Computed values

r²SCAN+rVV10 run on amorphous LaAlO3, reaction La-O + H2 → La-H + H-O of one molecule with one La-O bond, at one 2.22 Å bond picked for a low product, with the attacked La bonded to 6 O, and the leaving O to 3 La at angles of 118° and 127° to the bond, at the transition state (remark: a learned potential made the glass; the attacked bond doesn't fully break) finished: partial charge of the attacked lanthanum from Bader analysis = 2.17 e, q_Bader(leaving O) = -1.27 e, atoms-in-molecules (AIM) net charge of the molecule's attacking hydrogen = -0.42 e, net atomic charge of the transferred H from Bader analysis = 0.30 e
r²SCAN+rVV10 run on a-La₂Si₂O₇, reaction La-O + NH3 → La-NH2 + H-O of one molecule with one La-O bond, at a single 2.36 Å bond chosen for a low-lying transition state, where the attacked La has 7 O neighbours and the leaving O has 3 La neighbours at 109° and 110° to that bond, before the molecule comes in (remark: a learned potential made the glass) finished: partial charge of the attacked lanthanum from Bader analysis = 2.18 e, q_Bader(leaving O) = -1.33 e